Computed values

Ag2CdGeTe4 (I-4), (101) surface | r2SCAN+rVV10 | specific surface energy 0.38 J/m^2
Pd3Au2Bi (P-3m1), (10-12) facet | r²SCAN | specific surface energy 0.93 J/m^2
Sr3Ni2H9 (I4/mmm), (105) facet | r²SCAN | specific surface energy 0.65 J/m^2
TaPt3 (Pmmn), (011) facet | r²SCAN | specific surface energy 2.40 J/m^2
LaZnSn (P63/mmc), (10-13) surface | r²SCAN | specific surface energy 1.03 J/m^2
cubic antiperovskite K3OBr, (211) facet | r²SCAN | specific surface energy 0.35 J/m^2
MnF2 (Fm-3m), (331) surface | r2SCAN+U | specific surface energy 0.57 J/m^2
Ca2CdAs2 (Cm), (20-1) facet | r2SCAN+rVV10 | specific surface energy 0.90 J/m^2